| compound | space group | method | bulk modulus K [GPa] |
|---|---|---|---|
| In4Hf9N6 | P-3m1 | r²SCAN | 167 |
| Zr2CN | P4/nmm | r²SCAN | 245 |
| Zr9C2N4 | P-3c1 | r²SCAN | 197 |
| pyrite-type MgSe2 | Pa-3 | r²SCAN+rVV10 | 57 |
| Sr8Ti7O20(O2)2 | P-1 | r²SCAN+U | 148 |
| ordered CdTe0.5Se0.25S0.25 | R3m | r²SCAN+rVV10 | 49 |
| PdTi4Te8 | C2/m | r²SCAN | 46 |
| MgCd2Te3 | Cmc2_1 | r²SCAN+rVV10 | 41 |
| Li6Mg5Ni14Cu4Bi16 | R-3m | r²SCAN+rVV10 | 64 |
| Y6V5SiO24 | I-4m2 | r²SCAN+U | 140 |
| CsLaMgTe3 | Cmcm | r²SCAN | 17 |
| PdSn2 | I4_1/acd | r²SCAN | 93 |